Computed values

Cs4Ce3AgS8 [R-3m]; r2SCAN+rVV10; transport spin polarization 100 %
Sr2U3S8 [C2/m]; r2SCAN+rVV10; transport spin polarization 100 %
Na2PuTiSe4 [P2/m]; r²SCAN; transport spin polarization 100 %
SrNbV2O8 [P-3m1]; r2SCAN+U; transport spin polarization 100 %